Computed values

MACE-MPA-0 (machine-learned potential) run on TiNbN2 in P-6m2 finished: lowest optical phonon at the zone centre (negative if imaginary) = 203.6 cm⁻¹
PET-OMAD-S (machine-learned potential) run on α-KHF2 in I4/mcm finished: lowest optical phonon at the zone centre (negative if imaginary) = 85.14 cm⁻¹